Relaxed structures from a DFT study of the reaction Si3H8* → SiH3SiH2* + SiH3* on Si-terminated Mo3Si(110) precovered with 8.9 Cl per nm²

They can include metastable forms and reference structures, such as a clean host or a free molecule. Learned potentials proposed many of the starting structures, and made any amorphous part.

A slab (Cl12Mo48Si24), relaxed in rev-vdW-DF2 with the first 32 atoms held:
84
Lattice="11.9807 0 0 -3.9936 11.2955 0 0 0 27.5" pbc="T T F"
Si 5.99 0 6
Si 9.984 1.412 6
Si 1.997 2.824 6
Si 5.99 4.236 6
Si -1.997 5.648 6
Si 1.997 7.06 6
Si 5.99 8.472 6
Si -1.997 9.884 6
Mo 0.499 0.706 6.865
Mo 3.494 0.706 6.865
Mo -0.499 3.53 6.865
Mo 8.486 3.53 6.865
Mo 4.493 6.354 6.865
Mo 7.488 6.354 6.865
Mo 0.499 9.178 6.865
Mo 3.494 9.178 6.865
Mo 7.987 0.706 7.729
Mo 5.99 2.118 7.729
Mo 3.994 3.53 7.729
Mo 1.997 4.942 7.729
Mo 0 6.354 7.729
Mo -1.997 7.766 7.729
Mo 7.987 9.178 7.729
Mo 5.99 10.589 7.729
Mo 1.498 2.118 8.594
Mo 10.483 2.118 8.594
Mo 6.489 4.942 8.594
Mo 9.485 4.942 8.594
Mo 2.496 7.766 8.594
Mo 5.491 7.766 8.594
Mo -1.498 10.589 8.594
Mo 1.498 10.589 8.594
Si 3.991 1.423 9.414
Si 7.999 2.841 9.43
Si -0.038 4.233 9.429
Si 8.003 7.031 9.434
Si 3.993 9.863 9.44
Si -3.983 11.278 9.433
Si 3.981 5.669 9.453
Si -0.008 8.453 9.452
Mo 9.469 0.623 10.294
Mo 6.532 0.783 10.283
Mo 5.41 3.492 10.303
Mo 2.496 3.616 10.301
Mo 1.426 6.298 10.303
Mo -2.51 9.087 10.319
Mo 6.573 9.215 10.315
Mo -1.456 6.394 10.439
Mo 2.002 0.729 11.076
Mo -0.01 2.09 11.148
Mo 9.977 3.461 11.135
Mo 7.937 4.924 11.133
Mo 0.019 10.626 11.132
Mo 5.984 6.353 11.166
Mo 4.019 7.771 11.174
Mo 1.992 9.229 11.164
Mo 4.401 2.075 11.997
Mo 7.506 2.169 11.968
Mo 8.403 7.609 12.044
Mo 4.463 10.547 11.989
Mo 0.395 4.735 12.052
Mo 3.559 5.011 12.054
Mo 7.583 10.674 12.052
Mo -0.293 8.025 12.227
Si 1.865 6.787 12.736
Si -1.965 9.927 12.659
Si 5.977 0.228 12.8
Si 9.989 1.204 12.839
Si 1.997 2.823 12.775
Si 5.81 4.16 12.842
Si 6.177 8.524 12.821
Si -1.732 5.957 12.955
Cl 8.882 4.084 13.341
Cl 3.147 8.82 13.419
Cl 2.976 5.9 14.444
Cl 8.848 6.949 14.444
Cl -3.087 10.471 14.419
Cl -0.346 4.89 14.47
Cl -0.112 8.265 14.604
Cl 2.172 2.404 14.828
Cl 5.625 0.015 14.857
Cl 10.126 1.602 14.9
Cl 6.148 4.391 14.905
Cl 5.854 8.333 14.894
